Simulation summary

K3Na3As2 (P-3m1), temperature: 300 by Boltzmann equation in PET-MAD, on a structure that the potential relaxed and DFT didn't → orientationally averaged κph at T = 300 K from the BTE with MLIP force constants 0.84 W/m-K, lattice contribution to the thermal conductivity at 300 K, maximum over all directions (Boltzmann transport, machine-learnt potential) 0.90 W/m-K, lattice thermal conductivity along the least conductive direction at 300 K (BTE, machine-learned potential) 0.72 W/m-K, MLIP-based Boltzmann-transport lattice thermal conductivity anisotropy (highest/lowest direction) at 300 K 1.25, κL,avg (300 K, isotopically pure, BTE, MLIP) 0.84 W/m-K, average phonon linewidth as a percentage of frequency at 300 K from a BTE calculation with a machine learning potential (MLP) 5.1 %
Li3WO3N (No. 31), temperature: 300 by Boltzmann equation in PET-MAD, on a structure that the potential relaxed and DFT didn't → orientationally averaged κph at T = 300 K from the BTE with MLIP force constants 11.61 W/m-K, lattice contribution to the thermal conductivity at 300 K, maximum over all directions (Boltzmann transport, machine-learnt potential) 14.80 W/m-K, lattice thermal conductivity along the least conductive direction at 300 K (BTE, machine-learned potential) 9.43 W/m-K, MLIP-based Boltzmann-transport lattice thermal conductivity anisotropy (highest/lowest direction) at 300 K 1.57, κL,avg (300 K, isotopically pure, BTE, MLIP) 11.76 W/m-K, average phonon linewidth as a percentage of frequency at 300 K from a BTE calculation with a machine learning potential (MLP) 1.5 %
lead tetrafluoroberyllate (PbBeF4) (No. 88), temperature: 300 by Boltzmann equation in PET-MAD, on a structure that the potential relaxed and DFT didn't → orientationally averaged κph at T = 300 K from the BTE with MLIP force constants 1.28 W/m-K, lattice contribution to the thermal conductivity at 300 K, maximum over all directions (Boltzmann transport, machine-learnt potential) 1.45 W/m-K, lattice thermal conductivity along the least conductive direction at 300 K (BTE, machine-learned potential) 0.93 W/m-K, MLIP-based Boltzmann-transport lattice thermal conductivity anisotropy (highest/lowest direction) at 300 K 1.56, κL,avg (300 K, isotopically pure, BTE, MLIP) 1.28 W/m-K, average phonon linewidth as a percentage of frequency at 300 K from a BTE calculation with a machine learning potential (MLP) 7.8 %
KSb(PO4)2 (No. 148), temperature: 300 by Boltzmann equation in PET-MAD (on a structure that the potential relaxed and DFT didn't) → orientationally averaged κph at T = 300 K from the BTE with MLIP force constants 1.80 W/m-K, lattice contribution to the thermal conductivity at 300 K, maximum over all directions (Boltzmann transport, machine-learnt potential) 2.40 W/m-K, lattice thermal conductivity along the least conductive direction at 300 K (BTE, machine-learned potential) 0.70 W/m-K, MLIP-based Boltzmann-transport lattice thermal conductivity anisotropy (highest/lowest direction) at 300 K 3.20, κL,avg (300 K, isotopically pure, BTE, MLIP) 1.80 W/m-K, average phonon linewidth as a percentage of frequency at 300 K from a BTE calculation with a machine learning potential (MLP) 4.9 %
AgLa2SCl5 (No. 6), temperature: 300 by Boltzmann equation in PET-MAD, on a structure that the potential relaxed and DFT didn't → orientationally averaged κph at T = 300 K from the BTE with MLIP force constants 0.89 W/m-K, lattice contribution to the thermal conductivity at 300 K, maximum over all directions (Boltzmann transport, machine-learnt potential) 1.22 W/m-K, lattice thermal conductivity along the least conductive direction at 300 K (BTE, machine-learned potential) 0.63 W/m-K, MLIP-based Boltzmann-transport lattice thermal conductivity anisotropy (highest/lowest direction) at 300 K 1.92, κL,avg (300 K, isotopically pure, BTE, MLIP) 0.89 W/m-K, average phonon linewidth as a percentage of frequency at 300 K from a BTE calculation with a machine learning potential (MLP) 6.1 %
Na2CdSnO4 (No. 10), temperature: 300 by Boltzmann equation in PET-MAD (on a structure that the potential relaxed and DFT didn't) → orientationally averaged κph at T = 300 K from the BTE with MLIP force constants 4.80 W/m-K, lattice contribution to the thermal conductivity at 300 K, maximum over all directions (Boltzmann transport, machine-learnt potential) 6.70 W/m-K, lattice thermal conductivity along the least conductive direction at 300 K (BTE, machine-learned potential) 2.60 W/m-K, MLIP-based Boltzmann-transport lattice thermal conductivity anisotropy (highest/lowest direction) at 300 K 2.55, κL,avg (300 K, isotopically pure, BTE, MLIP) 4.80 W/m-K, average phonon linewidth as a percentage of frequency at 300 K from a BTE calculation with a machine learning potential (MLP) 3.3 %
CuGaGe2P4 (I-4), temperature: 300 by Boltzmann equation in PET-MAD, on a structure that the potential relaxed and DFT didn't → orientationally averaged κph at T = 300 K from the BTE with MLIP force constants 34.01 W/m-K, lattice contribution to the thermal conductivity at 300 K, maximum over all directions (Boltzmann transport, machine-learnt potential) 34.35 W/m-K, lattice thermal conductivity along the least conductive direction at 300 K (BTE, machine-learned potential) 33.31 W/m-K, MLIP-based Boltzmann-transport lattice thermal conductivity anisotropy (highest/lowest direction) at 300 K 1.03, κL,avg (300 K, isotopically pure, BTE, MLIP) 35.92 W/m-K, average phonon linewidth as a percentage of frequency at 300 K from a BTE calculation with a machine learning potential (MLP) 0.9 %
Rb4UO5 (No. 79), temperature: 300 by Boltzmann equation in PET-OMat, on a structure that the potential relaxed and DFT didn't → orientationally averaged κph at T = 300 K from the BTE with MLIP force constants 1.62 W/m-K, lattice contribution to the thermal conductivity at 300 K, maximum over all directions (Boltzmann transport, machine-learnt potential) 1.74 W/m-K, lattice thermal conductivity along the least conductive direction at 300 K (BTE, machine-learned potential) 1.38 W/m-K, MLIP-based Boltzmann-transport lattice thermal conductivity anisotropy (highest/lowest direction) at 300 K 1.27, κL,avg (300 K, isotopically pure, BTE, MLIP) 1.63 W/m-K, average phonon linewidth as a percentage of frequency at 300 K from a BTE calculation with a machine learning potential (MLP) 5.6 %
LiBa2ReO6 (No. 225), temperature: 300 by Boltzmann equation in PET-MAD, on a structure that the potential relaxed and DFT didn't → orientationally averaged κph at T = 300 K from the BTE with MLIP force constants 3.58 W/m-K, lattice contribution to the thermal conductivity at 300 K, maximum over all directions (Boltzmann transport, machine-learnt potential) 3.58 W/m-K, lattice thermal conductivity along the least conductive direction at 300 K (BTE, machine-learned potential) 3.58 W/m-K, MLIP-based Boltzmann-transport lattice thermal conductivity anisotropy (highest/lowest direction) at 300 K 1.00, κL,avg (300 K, isotopically pure, BTE, MLIP) 3.60 W/m-K, average phonon linewidth as a percentage of frequency at 300 K from a BTE calculation with a machine learning potential (MLP) 3.3 %
CsNa(IO3)2 (No. 146), temperature: 300 by Boltzmann equation in PET-MAD, on a structure that the potential relaxed and DFT didn't → orientationally averaged κph at T = 300 K from the BTE with MLIP force constants 0.77 W/m-K, lattice contribution to the thermal conductivity at 300 K, maximum over all directions (Boltzmann transport, machine-learnt potential) 0.86 W/m-K, lattice thermal conductivity along the least conductive direction at 300 K (BTE, machine-learned potential) 0.58 W/m-K, MLIP-based Boltzmann-transport lattice thermal conductivity anisotropy (highest/lowest direction) at 300 K 1.47, κL,avg (300 K, isotopically pure, BTE, MLIP) 0.77 W/m-K, average phonon linewidth as a percentage of frequency at 300 K from a BTE calculation with a machine learning potential (MLP) 6.9 %
RbRhO2 (No. 166), temperature: 300 by Boltzmann equation in PET-MAD, on a structure that the potential relaxed and DFT didn't → orientationally averaged κph at T = 300 K from the BTE with MLIP force constants 26.82 W/m-K, lattice contribution to the thermal conductivity at 300 K, maximum over all directions (Boltzmann transport, machine-learnt potential) 34.15 W/m-K, lattice thermal conductivity along the least conductive direction at 300 K (BTE, machine-learned potential) 12.16 W/m-K, MLIP-based Boltzmann-transport lattice thermal conductivity anisotropy (highest/lowest direction) at 300 K 2.81, κL,avg (300 K, isotopically pure, BTE, MLIP) 27.47 W/m-K, average phonon linewidth as a percentage of frequency at 300 K from a BTE calculation with a machine learning potential (MLP) 0.6 %
Hg2CdS2Br2 (No. 24), temperature: 300 by Boltzmann equation in PET-MAD, on a structure that the potential relaxed and DFT didn't → orientationally averaged κph at T = 300 K from the BTE with MLIP force constants 0.40 W/m-K, lattice contribution to the thermal conductivity at 300 K, maximum over all directions (Boltzmann transport, machine-learnt potential) 0.50 W/m-K, lattice thermal conductivity along the least conductive direction at 300 K (BTE, machine-learned potential) 0.34 W/m-K, MLIP-based Boltzmann-transport lattice thermal conductivity anisotropy (highest/lowest direction) at 300 K 1.47, κL,avg (300 K, isotopically pure, BTE, MLIP) 0.40 W/m-K, average phonon linewidth as a percentage of frequency at 300 K from a BTE calculation with a machine learning potential (MLP) 4.8 %
BeRh2O4 (No. 227), temperature: 300 by Boltzmann equation in PET-MAD, on a structure that the potential relaxed and DFT didn't → orientationally averaged κph at T = 300 K from the BTE with MLIP force constants 28.35 W/m-K, lattice contribution to the thermal conductivity at 300 K, maximum over all directions (Boltzmann transport, machine-learnt potential) 28.35 W/m-K, lattice thermal conductivity along the least conductive direction at 300 K (BTE, machine-learned potential) 28.35 W/m-K, MLIP-based Boltzmann-transport lattice thermal conductivity anisotropy (highest/lowest direction) at 300 K 1.00, κL,avg (300 K, isotopically pure, BTE, MLIP) 28.40 W/m-K, average phonon linewidth as a percentage of frequency at 300 K from a BTE calculation with a machine learning potential (MLP) 0.7 %
lanthanum oxyselenide (La2O2Se) (No. 164), temperature: 300 by Boltzmann equation in PET-MAD, on a structure that the potential relaxed and DFT didn't → orientationally averaged κph at T = 300 K from the BTE with MLIP force constants 8.24 W/m-K, lattice contribution to the thermal conductivity at 300 K, maximum over all directions (Boltzmann transport, machine-learnt potential) 8.72 W/m-K, lattice thermal conductivity along the least conductive direction at 300 K (BTE, machine-learned potential) 7.30 W/m-K, MLIP-based Boltzmann-transport lattice thermal conductivity anisotropy (highest/lowest direction) at 300 K 1.19, κL,avg (300 K, isotopically pure, BTE, MLIP) 8.38 W/m-K, average phonon linewidth as a percentage of frequency at 300 K from a BTE calculation with a machine learning potential (MLP) 1.8 %